Computed values

According to r2SCAN+rVV10, the Cl adatom on H-terminated Si(100)(2×1), both atoms of each dimer bearing one H (θ = 0.85 nm⁻²) (remark: a bond of the surface opens) has a change in vacuum level on adsorption of 0.16 eV and an adsorbate spin magnetic moment from Hirshfeld partitioning (absolute value) of 0.06 μB.